| formula | space group | case | functional | remark | result |
|---|---|---|---|---|---|
| GaN | - | As-for-N substitution neighboring a Fe-for-Ga substitution (AsN–FeGa), charge +1, spin 2, about C3v symmetry, nucleus: Ga with 4 N at 1.92 to 1.98 Å, 2.85 Å from the atom with the most spin, mean of 3 alike | r²SCAN on HSE06 geometries | may be spin-contaminated | integrated spin magnetization in the atom's Voronoi volume 0.003 electrons |
| hydrogenated a-Si containing 10 atomic percent hydrogen (represented by H₁₂Si₁₀₈) | - | reaction Si-H + HCl → Si-Cl + H2 of one molecule with one Si-H bond, at one representative 1.5 Å bond, attacked Si with bond lengths Si–H 1.50 Å and Si–Si 2.38, 2.39 and 2.41 Å, leaving H bonded to 1 Si | PBE0-D3(BJ) on r²SCAN+rVV10 geometries | barely checked against measurements; a learned potential made the glass; probably about 0.2 eV too low, to judge by coupled cluster on molecules | reaction barrier measured from the molecule's most stable state beside the bond 0.49 eV |
| ordered GeSe₀.₇₅S₀.₂₅ | P1̄ | Na in an interstitial position (Naᵢ), ordered alloy, chemical potentials referenced to the elemental phases | r²SCAN+rVV10 with HSE06 band edges | a lower state may be missing; not checked against measurements | ΔHf (EF = E_VBM + Eg/2) 0.14 eV; favoured charge state with the Fermi energy at the middle of the band gap 1 e |
| the aqueous cleavage of the Si-O bond of SiH(GeH3)2-OH (a cluster model of SiGe) by H3PO4 | - | 3 further explicit waters, etchant at 1 mol/L, direct path with no adduct | ωB97M-V/SMD//B3LYP-D4 | this method missed its lab check | ΔG‡ component at 25 °C from the electronic energy in vacuum -73.6 kJ mol⁻¹; implicit solvation term in ΔG‡ (25 °C) 73.8 kJ mol⁻¹; contribution of the zero-point energy change to the free energy of activation at 25 °C 1.2 kJ mol⁻¹; thermal contribution to the activation enthalpy (excluding zero-point energy) at 25 °C -0.1 kJ mol⁻¹; −TΔS contribution to ΔG‡ at 25 °C 55.5 kJ mol⁻¹ |
| α-AlF3(01-12) at its sixfold site | - | reaction AlBr3* → Al vacancy + AlBr3(g) at a top Al atom (originally bonded to 6 F), 1.92 nm² cell | ωB97M-V//r²SCAN+rVV10 | not checked against measurements; a state may be metastable | energy cost of releasing the etch product from the surface into the gas phase 3.25 eV |
| amorphous ternary oxide containing indium and zinc in a mole ratio of 1 to 5 | - | Zn atom (bonded to 4 O; 3.58 Å from the defect) at an O vacancy holding two H (charge +2; as one H on metal and a hydroxyl; the missing O was bonded to 2 In and 2 Zn; nearest metals Zn at 1.9 Å, Zn at 1.9 Å, In at 2.6 Å, In at 2.9 Å and Zn at 3.3 Å) | r2SCAN | not checked against measurements; a learned potential made the glass; without the cell's charged background, about 0.2 eV higher per unit of positive charge; with the core hole its sign may differ | initial-state Zn 1s core-level binding energy shift relative to the Zn average in the defect-free film 0.36 eV; Zn 1s BE shift (initial state only, same atom, defective minus pristine) -0.12 eV |
| amorphous ternary oxide containing indium and gallium in a mole ratio of 2 to 1 | - | O atom (of those within 4 Å) whose 1s level changes most at an O vacancy (charge 0) | HSE06 ΔSCF on r²SCAN geometries | not checked against measurements; a learned potential made the glass; some sites may ionize in a larger cell; some sites aren't minima in HSE06; some sites include a lasting rearrangement of the glass | site-averaged oxygen 1s core-electron binding energy shift (ΔCEBE) for the 8 sites bonded to 3 indium and 1 gallium atoms, relative to the oxygen mean in the defect-free film 0.18 eV; O 1s BE shift vs. the defect-free film's O mean (average of the 3 sites with 4 In as bonded neighbors) 0.00 eV; site-averaged oxygen 1s core-electron binding energy shift (ΔCEBE) for the 5 sites bonded to 1 indium and 2 gallium atoms, relative to the oxygen mean in the defect-free film 0.29 eV |
| TaN | P6̄m2 | vacancy-mediated Ir diffusion, occupying the Ta lattice site, associated with a missing Ta atom | r2SCAN | - | Bader charge on Ir in the most stable configuration 0.27 e; magnetic moment of Ir in the lowest-energy state 0 μ_B; defect-induced volume change upon relaxation, lowest-energy state -2.6 Å³; minimum Ir-N distance in the ground state 1.97 Å |
| gas-phase oxidative addition Rh(MeCp) + CH3CH2I → Rh(C2H5)(MeCp)I | - | - | ωB97X-D3(BJ) | - | partial charge on the product's rhodium atom (Hirshfeld scheme) 0.32 e |
| amorphous 2:1:2 indium-gallium-zinc oxide | - | O atom (bonded to 2 In and 1 Zn; 2.63 Å from the defect) at an O vacancy holding one H (charge +1; as H on metal; the missing O was bonded to 3 In and 1 Zn; nearest metals In at 1.8 Å, Zn at 2.0 Å, In at 2.2 Å, Ga at 3.5 Å and Zn at 3.7 Å) | r2SCAN | not checked against measurements; a learned potential made the glass; includes a lasting rearrangement of the glass; without the cell's charged background, about 0.2 eV higher per unit of positive charge; with the core hole its sign may differ | initial-state O 1s core-level binding energy shift relative to the O average in the defect-free film -0.25 eV; O 1s BE shift (initial state only, same atom, defective minus pristine) -0.09 eV |
| O elimination from adsorbed MoO₂(acac)2, giving MoO(acac)2* and O*, on Mo(321) at an Al precoverage of 5.4 nm⁻² | - | 1.67 nm² cell, acac: acetylacetonate | rev-vdW-DF2 | this method missed its lab check on clean surfaces' barriers; the clean surface was searched harder than the layer | coverage-induced shift of the transition-state energy from its clean-surface value, both relative to the gas phase 1.39 eV |
| ZrO₂(001) (monoclinic, hydroxylated, bridging OH at 7.5 nm⁻²) | - | C atom (in C4H10Al; bonded to 3 H and C; one of 2 alike) of the adsorbed product of the step O-H* + AlEt3 → O-AlEt2* + C2H6, adsorbed at a surface density of 0.93 × 10¹⁴ per cm² | PBEsol ΔSCF on r²SCAN+rVV10 geometries | its lab check passed, but had no case like this; the product may have lower forms | binding energy Eb of the carbon 1s level with respect to the vacuum level of the surface without adsorbates (calibrated to one measured line) 289.17 eV |
| the aqueous cleavage of the Si-N bond of Si(NH2)(OH)2-N(SiH3)2 (a cluster model of silicon nitride) by F⁻ with NH4⁺ | - | 3 further explicit waters, etchant at 1 mol/L, its parts already together, an alternative to the lowest path found, associative path | r²SCAN-D4/SMD//B3LYP-D4 | this method missed its lab check; ωB97M-V's Si-N barriers are far below those from measured etch rates | maximum Gibbs energy rise from the reactants or any minimum to a later transition state at 25 °C 54.1 kJ mol⁻¹ |
| CuAu-I ordered In₀.₅Ga₀.₅As | P4̄m2 | C-for-As substitution neighboring H in an interstitial position (C_As–Hᵢ), In and Ga in alternate (001) planes (the real alloy is mostly random), charge 0, Cs symmetry, local vibrational mode: the highest of 6, mainly a stretch of C-H | RPBE at r²SCAN's lattice | the structure may be metastable in r2SCAN | harmonic mode frequency ω (64-site supercell, Brillouin zone sampled at one point) 2857 cm^-1 |
| anatase TiO₂(101) without adsorbates | - | reaction Ti* + 4 CH3COOH(g) → Ti vacancy holding 4 H + Ti(CH3COO)4(g) at a top Ti atom (originally bonded to 5 O), 1.55 nm^2 surface supercell | HSE06-D3(BJ)//r²SCAN+rVV10 | r2SCAN+rVV10 missed its lab check on which materials etch; the last uptake includes an O atom's return to its site | energy of the overall reaction per atom removed -0.44 eV |
| SiO2 on 4H-SiC(11-20) | - | C atom (bonded to 4 Si at 1.85 to 1.94 Å; 2.9 Å from the defect's centre; 0.7 Å into the 4H-SiC from the interface) at an O vacancy (charge 0; 2.2 Å into the amorphous SiO2 from the interface) in a stack | PBEsol ΔSCF on HSE06 geometries | atoms' shifts narrowly missed their lab check; one small model of the interface | ΔBE(C 1s) vs. the interior average of defect-free 4H-SiC 0.14 eV; C 1s initial-state shift with respect to the average binding energy in the interior of the 4H-SiC without the defect -0.02 eV; core-hole relaxation contribution to the C 1s chemical shift vs. the defect-free 4H-SiC interior average 0.16 eV |
| reaction TiCpCl3* → TiCpCl2* + Cl* on Al-terminated γ-TiAl(110) precovered with 17.5 Al per nm² | - | cell cross-section 1.37 nm^2 | harmonic transition-state theory on r²SCAN+rVV10//rev-vdW-DF2 | the same calculation in rev-vdW-DF2 missed its lab check on clean surfaces' barriers; the energy of spin polarization is rev-vdW-DF2's; an adsorbed state may be short-lived; the slab's lower magnetic state isn't used; may be too fast, as any rise to the separated fragments isn't counted | log10 kf(200 °C) in s⁻¹ 11.9; log10 kf(300 °C) in s⁻¹ 12.0; log10 kf(400 °C) in s⁻¹ 12.1 |
| β-Ga₂O₃ | C2/m | S-for-O substitution neighboring an O monovacancy (SO–VO), O sites with 3 Ga ligands, mean bond length 1.91 Å, and 3 Ga ligands, mean bond length 1.91 Å, net spin moment 0 μB when the charge is +2 and 1 μB when it is +1, metastable geometry at charge +2 | HISS | one charge is never the lowest (negative U); this method missed its lab check | E(2+/+) - E_VBM 4.04 eV; E_CBM - E(2+/+) 1.35 eV |
| GaP | - | Sn-for-P substitution (SnP), charge 0, spin 1/2, about C1 symmetry, nucleus: P with 4 Ga at 2.36 to 2.38 Å, 3.82 Å from the atom with the most spin | DD-PBE0 on HSE06 geometries | - | integrated spin magnetization in the atom's Voronoi volume 0.053 electrons |
| amorphous 1:1:2 indium-gallium-zinc oxide | - | In atom (neighbours O at 2.11, 2.12, 2.14, 2.18, 2.19 and 2.30 Å; nearest metal In at 3.08 Å), pristine, quenched model 7 | r²SCAN ΔSCF | not checked against measurements; a learned potential made the glass | In 3d XPS binding energy shift vs. the mean over In atoms in the defect-free film -0.48 eV |
| W(110)-(2×1) with 0.5 ML of O in threefold hollow sites | - | Cl atom (bonded to 3 W of the surface) of reacted MoO2Cl2 (split into ClMoO2 (on W) and Cl (on W)), adsorbed at a surface density of 0.88 × 10¹⁴ per cm² | r²SCAN on r²SCAN+rVV10 geometries | other products may be lower | net Bader charge of the chlorine atom in the ground state -0.53 e; Bader charge of Cl with the core hole (hole charge included) -0.03 e; extra electrons in the adsorbate's Bader volumes with the core hole relative to the ground state (overestimate of charge transfer) 0.58 |
| amorphous 3:1:2 indium-gallium-zinc oxide | - | O atom (bonded to 3 In and 1 Ga; 2.76 Å from the defect) at an O vacancy (charge +2; the missing O was bonded to 1 In, 1 Ga and 1 Zn; nearest metals Zn at 1.8 Å, Ga at 2.0 Å, In at 2.6 Å, In at 3.3 Å and In at 3.4 Å) | r2SCAN | not checked against measurements; a learned potential made the glass; the structure isn't a minimum in HSE06; without the cell's charged background, about 0.2 eV higher per unit of positive charge; with the core hole its sign may differ | initial-state O 1s core-level binding energy shift relative to the O average in the defect-free film 0.86 eV; O 1s BE shift (initial state only, same atom, defective minus pristine) 0.16 eV |
| N_O point defect close to the interface of amorphous Al₂O₃ on amorphous InGaZnO₄ | - | layer: amorphous Al₂O₃, distance from interface 2: 1.4 Å, bonded atoms: 3 Al | HSE06 | one site in one model; this method missed its lab check | isotropic N-14 hyperfine coupling constant of the atom with the largest spin density, charge state 0 19.4 MHz |
| SnZn₂O₄ | P4₁22 | As-for-Sn substitution (AsSn) | DD-RSH-CAM | a lower state may be missing; the host's gap may be too wide; this method missed its lab check | E(+/-) - E_VBM 4.62 eV; E_CBM - E(+/-) 0.16 eV |
| GaAs | - | vacancy-mediated Fe diffusion on the Ga sublattice, path: the lowest for long-range travel, charge -3 | r2SCAN | this method missed its lab check | lowest principal component of the activation elastic dipole tensor, transition state minus the orientation average of the ground state (positive if the crystal expands) -2.8 eV; second-largest eigenvalue of the migration dipole tensor P_sad − ⟨Pgs⟩, ground state averaged over its orientations, positive sign for dilation -2.4 eV; maximum eigenvalue of the elastic dipole difference P_saddle − ⟨Pgs⟩, with ⟨ ⟩ the average over orientations (positive = expansive) 4.7 eV |
| RuCl₄ adsorbed on the Ru(0001) surface precovered with 11.8 × 10^14 Si atoms/cm² | - | cell cross-section 1.02 nm^2 | rev-vdW-DF2 | it may split as it lands; the layer has a lower arrangement that the search missed | shortest Ru–Si bond length between adsorbate and surface 2.20 Å; shortest Cl–Si bond length between adsorbate and surface 2.20 Å; longest ruthenium-chlorine bond length in the adsorbate 2.44 Å |
| exchange reaction CuCl(g) + GeH₄(g) → CuH(g) + GeH₃Cl(g) | - | - | PW6B95-D3(BJ)//ωB97X-D3(BJ) | not checked against measurements; the saddle lies below the separated products | singlet TS enthalpy relative to isolated reactants (T = 298 K) 13.0 kJ mol⁻¹ |
| amorphous ternary oxide containing indium and zinc in a mole ratio of 5 to 1 | - | In atom (bonded to 6 O; 3.76 Å from the defect) at an O vacancy (charge +2; the missing O was bonded to 3 In; nearest metals In at 2.1 Å, In at 2.1 Å, In at 2.7 Å, Zn at 3.0 Å and In at 3.8 Å) | r2SCAN | such values missed their lab check, which had only other elements; a learned potential made the glass | ¹¹⁵In quadrupolar coupling constant C_Q 340 MHz; EFG asymmetry parameter η 0.75 |
| NO on the Al/Ru-terminated (110) surface of RuAl | - | - | rev-vdW-DF2 | this method missed its lab check | surface binding energy of the adsorbate, Eb (negative if bound) -2.85 eV; E_form (ref. NH₃(g), H₂O(g), H₂(g)) 1.36 eV |
| TiB₂ | P6/mmm | Au interstitial migration | PBEsol on r²SCAN geometries | not checked against measurements; may not be converged with the cell's size | transition-state solution energy of Au, highest saddle, vs. elemental bulk Au 14.11 eV |
| breaking by F⁻ in the presence of NH₄⁺, in water, of the Si-Si bond of an edge SiHF-Si on a ten-atom silicon cage capped with H (a (100)-face cluster model of silicon) | - | explicit solvation by 3 extra waters, 1 molar etchant in preassociated form, associative channel | PBE0-D3(BJ)/SMD//B3LYP-D4 | this method missed its lab check; B3LYP-D4 and ωB97M-V disagree, so the saddle may be misplaced | maximum Gibbs energy rise from the reactants or any minimum to a later transition state at 25 °C 65.3 kJ mol⁻¹; log10 of the pseudo-first-order Eyring rate constant per bond in s⁻¹ at 25 °C and 1 mol/L preassociated etchant 1.3 |
| gas-phase conversion of SiH₃N(CH₃)₂ to SiH₃OOH via protonolysis by H₂O₂ with release of HN(CH₃)₂ | - | - | transition-state theory with Eckart tunneling on r²SCAN-D4//ωB97X-D3(BJ) | the same calculation in ωB97M-V missed its lab check on rates | log10(k∞/cm³ molecule⁻¹ s⁻¹) at 100 °C -18.7; log10(k∞/cm³ molecule⁻¹ s⁻¹) at 200 °C -17.8; log10(k∞/cm³ molecule⁻¹ s⁻¹) at 300 °C -17.2; log10(k∞/cm³ molecule⁻¹ s⁻¹) at 400 °C -16.7 |